DFT results

| Formula | Case | Theory | Remark | E_t − E_v (+2/0), Si0.5Ge0.5 [eV] | E_t − E_v (+1/0), Si0.5Ge0.5 [eV] |
|---|---|---|---|---|---|
| regular Si-Si bond with added 2 F near the interface of SiO2 on Si0.5Ge0.5(001) strained to Si | Si0.5Ge0.5 side of interface 1, d = 1.6 Å | HISS | one site in one model; one charge is only metastable; its depth differs with its charge; the same calculation in HSE06 missed its lab check | -0.68 | -0.86 |